Calculated properties

## Zn5NiY2 (space group Cmcm, #63)
DFT-r2SCAN results
imaginary part of the interband dielectric function at 3 eV: 8.2
imaginary part of the interband dielectric function at 5 eV: 6.6

## Rh6WTi (space group P4/mmm, #123)
DFT-r2SCAN results
volume: 14.0 Å³ per atom

## FeScP (space group P-62m, #189)
DFT-r2SCAN results
absorption cross section per particle volume (C_abs/V) for a small sphere immersed in water, 400 to 700 nm: 13 μm²/μm³
absorption cross section per particle volume (C_abs/V) for a small sphere immersed in water, 700 to 1350 nm: 5.2 μm²/μm³

## RhNiSr2O6 (space group Fm-3m, #225)
r2SCAN+U results
magnitude of the O quadrupole coupling constant: 6.68 MHz
maximum oxygen nuclear quadrupole resonance (NQR) frequency: 2.00 MHz